{"compound": "F⁺ fragment ion production via e⁻ + WOF4(AsH3) → WOF3(AsH3) + F⁺ + 2e⁻ in the gas phase", "method": "B2GP-PLYP-D3(BJ)//ωB97X-D3(BJ)", "remark": "not checked against measurements", "thermodynamic threshold energy at 0 K [eV]": 22.53}
{"compound": "the gas-phase dissociative electron attachment e⁻ + Zn(CH2tBu)Cl → ZnCl⁻ + CH2tBu", "method": "PBE0-D3(BJ)//ωB97X-D3(BJ)", "remark": "not checked against measurements", "thermodynamic threshold energy at 0 K [eV]": 0.92}
{"compound": "gas-phase dissociative ionization e⁻ + Zr(CH2SiMe3)Cl3 → ZrCl3 + CH2SiMe3⁺ (rearranged) + 2 e⁻", "method": "B2GP-PLYP-D3(BJ)//ωB97X-D3(BJ)", "remark": "not checked against measurements", "thermodynamic threshold energy at 0 K [eV]": 9.72}
{"compound": "the gas-phase ion-pair formation e⁻ + SiH3(OH) → SiH3⁺ + OH⁻ + e⁻", "method": "PBE0-D3(BJ)//ωB97X-D3(BJ)", "remark": "not checked against measurements", "thermodynamic threshold energy at 0 K [eV]": 11.65}
{"compound": "gas-phase ion-pair formation e⁻ + C6F14 → n-C4F9⁺ + C2F5⁻ + e⁻", "system": "parent molecule: perfluorohexane", "method": "r2SCAN-D4//ωB97X-D3(BJ)", "remark": "not checked against measurements", "thermodynamic threshold energy at 0 K [eV]": 10.64}
{"compound": "dissociative electron capture by gaseous SnH(NH2) to give Sn(NH2) + H⁻", "method": "B2GP-PLYP-D3(BJ)//ωB97X-D3(BJ)", "remark": "not checked against measurements", "thermodynamic threshold energy at 0 K [eV]": 2.10}
{"compound": "HfCl2(NC4H8)⁺ formation from gas-phase HfCl3(NC4H8) (e⁻ + HfCl3(NC4H8) → HfCl2(NC4H8)⁺ + Cl + 2e⁻)", "system": "ligand: pyrrolidino", "method": "r2SCAN-D4//ωB97X-D3(BJ)", "remark": "not checked against measurements", "thermodynamic threshold energy at 0 K [eV]": 12.01}
{"compound": "gas-phase electron-impact dissociative ionization e + MoCl2(CO) → MoCl2⁺ + CO + 2e", "method": "ωB97M-V//ωB97X-D3(BJ)", "remark": "not checked against measurements; a ground state's spin is unsure", "thermodynamic threshold energy at 0 K [eV]": 9.67}
{"compound": "the gas-phase dissociative ionization e⁻ + BH2(SMe) → BH(SMe)⁺ + H + 2 e⁻", "method": "ωB97M-V//ωB97X-D3(BJ)", "remark": "not checked against measurements", "thermodynamic threshold energy at 0 K [eV]": 11.47}
{"compound": "gas-phase dissociative electron attachment e⁻ + FeCp(SiH3)(CO) → Fe(SiH3)(CO)⁻ + Cp", "method": "B2GP-PLYP-D3(BJ)//ωB97X-D3(BJ)", "remark": "not checked against measurements; the double hybrid and the other functionals disagree; spin-contaminated", "thermodynamic threshold energy at 0 K [eV]": 2.75}
{"compound": "gas-phase dissociative electron attachment e⁻ + BMe2(SMe) → BMe(SMe)⁻ + CH3", "method": "B2GP-PLYP-D3(BJ)//ωB97X-D3(BJ)", "remark": "not checked against measurements", "thermodynamic threshold energy at 0 K [eV]": 3.84}
{"compound": "gas-phase dissociative electron attachment e⁻ + ScHEt2 → ScEt2⁻ + H", "method": "PBE0-D3(BJ)//ωB97X-D3(BJ)", "remark": "not checked against measurements", "thermodynamic threshold energy at 0 K [eV]": 2.42}
{"compound": "AsOI⁺ formation from gas-phase AsO2I (e⁻ + AsO2I → AsOI⁺ + O + 2e⁻)", "method": "PBE0-D3(BJ)//ωB97X-D3(BJ)", "remark": "not checked against measurements", "thermodynamic threshold energy at 0 K [eV]": 12.47}
{"compound": "the gas-phase dissociative ionization e⁻ + N2H → N2⁺ + H + 2 e⁻", "system": "parent molecule: diazenyl radical", "method": "r2SCAN-D4//ωB97X-D3(BJ)", "remark": "not checked against measurements; the neutral has a lower form", "thermodynamic threshold energy at 0 K [eV]": 15.52}
{"compound": "gas-phase ion-pair formation e⁻ + Mg(OH)(OEt) → Mg(OEt)⁺ + OH⁻ + e⁻", "method": "CCSD(T)//ωB97X-D3(BJ)", "remark": "not checked against measurements", "thermodynamic threshold energy at 0 K [eV]": 10.22}
{"compound": "dissociative attachment (e + TeO → Te + O⁻, gas phase)", "method": "ωB97M-V//ωB97X-D3(BJ)", "remark": "not checked against measurements", "thermodynamic threshold energy at 0 K [eV]": 2.10}
{"compound": "gas-phase dissociative electron attachment e⁻ + WCp(CO)(NO) → WCp(CO) + NO⁻", "method": "ωB97M-V//ωB97X-D3(BJ)", "remark": "not checked against measurements; the double hybrid and the other functionals disagree; a ground state's spin is unsure", "thermodynamic threshold energy at 0 K [eV]": 3.48}
{"compound": "the gas-phase dissociative ionization e⁻ + WO(NH2) → W(NH2)⁺ + O + 2 e⁻", "method": "r2SCAN-D4//ωB97X-D3(BJ)", "remark": "not checked against measurements", "thermodynamic threshold energy at 0 K [eV]": 14.35}
{"compound": "formation of the CClI⁺/Cl⁻ ion pair in electron collisions with free CCl2I molecules", "method": "PBE0-D3(BJ)//ωB97X-D3(BJ)", "remark": "not checked against measurements", "thermodynamic threshold energy at 0 K [eV]": 8.12}
{"compound": "I atom elimination from OsI4 upon gas-phase electron capture to leave the OsI3⁻ anion", "method": "PBE0-D3(BJ)//ωB97X-D3(BJ)", "remark": "not checked against measurements", "thermodynamic threshold energy at 0 K [eV]": -0.85}
{"compound": "Cl atom elimination from SiFClBrI upon gas-phase electron capture to leave the SiFBrI⁻ anion", "method": "r2SCAN-D4//ωB97X-D3(BJ)", "remark": "not checked against measurements", "thermodynamic threshold energy at 0 K [eV]": 1.64}
{"compound": "gas-phase dissociative electron attachment e⁻ + BMeI2 → BI2⁻ + CH3", "method": "PBE0-D3(BJ)//ωB97X-D3(BJ)", "remark": "not checked against measurements", "thermodynamic threshold energy at 0 K [eV]": 2.55}
{"compound": "gas-phase dissociative electron attachment e⁻ + Ga(EtCp)Me → Ga(EtCp) + CH3⁻", "method": "B2GP-PLYP-D3(BJ)//ωB97X-D3(BJ)", "remark": "not checked against measurements", "thermodynamic threshold energy at 0 K [eV]": 0.32}
{"compound": "gas-phase dissociative electron attachment e⁻ + 2-C4F6 → CF3CCCF2⁻ + F", "system": "parent molecule: hexafluoro-2-butyne", "method": "PBE0-D3(BJ)//ωB97X-D3(BJ)", "remark": "not checked against measurements", "thermodynamic threshold energy at 0 K [eV]": 2.58}